DFT results

According to DFT-PBEsol, Ag₃BiTe₄ (C2/m) has a heat of formation of -0.05 eV/atom.